DFT results

compound  symmetry  system  functional  remark  result
BaAlGeF  #129  neutral copper in an interstitial position, 32-atom host supercell, chemical potentials taken from the elemental phases  r2SCAN+rVV10  -  defect formation enthalpy ΔH<sub>f</sub> 1.82 eV
Mg<sub>9</sub>Si<sub>5</sub>  #176  tin substitutional on magnesium (4-fold site), site fraction 1/18  PET-OMat-S (machine-learned potential)  -  energy of substitution 0.79 eV
Hf4SnC2Bi  P-6m2  Ga substituting for Sn, 1 in 4  PBEsol  doubtful  energy of substitution 0.12 eV
Hg<sub>3</sub>As<sub>2</sub>Cl<sub>2</sub>  #2  -  HSE06+D3(BJ)  -  calculated largest energy gap near the Fermi level 1.384 eV; calculated occupied-unoccupied gap 1.384 eV
Al2SnTe  I-42d  -  r2SCAN  -  formation energy from the elements -0.16 eV/atom
Zr<sub>4</sub>RuPd  #123  neutral palladium vacancy, 24-atom host supercell, chemical potentials taken from the elemental phases  HSE06  doubtful: it includes the strain energy of another functional's geometry  defect formation enthalpy ΔH<sub>f</sub> 2.55 eV
Ba<sub>2</sub>Sr<sub>6</sub>Ca (100)  #12  12.6 Å thick  HSEsol  -  calculated E<sub>g</sub> 0.00 eV
Pb<sub>4</sub>SSe<sub>3</sub>  #12  -  PBEsol  without LO-TO splitting  maximum zone-center phonon frequency (no LO-TO splitting) 181 1/cm
MnPdNi4  F-43m  -  HSE06  -  largest on-site spin moment 4.235 Bohr magnetons
NiSiP<sub>2</sub> (11-20)  #156  8.6 Å thick  PBEsol  -  surface energy γ 0.92 J/m^2
PtAu<sub>8</sub> (001)  #139  8.1 Å thick  r2SCAN  -  surface energy γ 1.15 J/m^2
MnFe<sub>5</sub>PdNi<sub>3</sub>  #99  aluminum substitutional on nickel (site 2 of 3), 6.67% Al doping  r2SCAN  -  a 2.599 angstrom; c lattice constant 18.02 angstrom; mean dopant-site bond length (CN = 12) 2.584 angstrom; relative change in mean atomic volume 0.382 %
Mg<sub>5</sub>TiIr<sub>6</sub> (001)  #71  13.0 Å thick  r2SCAN  -  E<sub>vac</sub> − E<sub>F</sub> 4.18 eV
Ti<sub>2</sub>Sn  #194  bismuth substitutional on tin, site fraction 1/12  r2SCAN  doubtful: the average over energy may be far from the value at the Fermi level itself, and can even change the other way  DOS within ~0.4 eV of E<sub>F</sub> 0.857 states/eV per atom
TiV<sub>4</sub>Pt<sub>5</sub>  #123  -  PBEsol  -  elastic modulus C<sub>33</sub> 451.3 GPa; elastic modulus C<sub>44</sub> 164.1 GPa; ν<sub>H</sub> 0.264; longitudinal wave velocity of the polycrystalline aggregate 5.585 km/s; transverse wave speed c<sub>T</sub> in a polycrystalline solid 3.161 km/s; Debye temperature (elastic) 434.3 K
Pt3Cu2  P4/m  (110) surface, 8.6 Å film  rev-vdW-DF2  -  DOS within ~0.2 eV of E<sub>F</sub> 1.019 states/eV per atom